A surface Mo atom (bonded to 10 Mo, and to 3 O of the adsorbate; 0.1 Å below the adsorbate-free surface's top heavy atom) beside intact adsorbed RuO4 on clean Mo(110) (coverage 0.89 per nm²) was studied in r2SCAN+rVV10 (remark: partly dissociated, with a bond stretched by over 18%; at best metastable, as a reacted form is lower), where its length of the shortest molybdenum–molybdenum bond equals 2.64 Å, its maximum bond distance r_max(Mo–Mo) equals 3.07 Å, its minimum substrate–adsorbate bond length d(Mo–O) equals 2.08 Å and its Mo-O bond length to adsorbate (max) equals 2.14 Å.